DFT results

Within r2SCAN, La6ScGe2S14 (No. 143) is found to have a field gradient Vzz (Sc) of 0.97 ×10²¹ V/m², a field gradient's asymmetry (Sc) of 0.00, a quadrupole coupling size (Sc) of 5.17 MHz and a highest NQR line (Sc) of 1.11 MHz.

Within r2SCAN+rVV10, BaLuAgSe3 (No. 63) is found to have a field gradient Vzz (Lu) of 6.19 ×10²¹ V/m², a field gradient's asymmetry (Lu) of 0.08, a quadrupole coupling size (Lu) of 522 MHz and a highest NQR line (Lu) of 112 MHz.

Within r2SCAN, Ca4P6N12S (No. 217) is found to have a field gradient Vzz (Ca) of -0.73 ×10²¹ V/m², a field gradient's asymmetry (Ca) of 0.00, a quadrupole coupling size (Ca) of 0.722 MHz, a highest NQR line (Ca) of 0.155 MHz, a field gradient Vzz (P) of -1.11 ×10²¹ V/m² and a field gradient's asymmetry (P) of 0.00.

Within r2SCAN+rVV10, ordered Zr0.75Ti0.25Se2 (No. 166) is found to have a field gradient Vzz (Zr) of -2.45 ×10²¹ V/m², a field gradient's asymmetry (Zr) of 0.06, a quadrupole coupling size (Zr) of 10.4 MHz, a highest NQR line (Zr) of 3.13 MHz, a field gradient Vzz (Ti) of -1.53 ×10²¹ V/m² and a field gradient's asymmetry (Ti) of 0.00.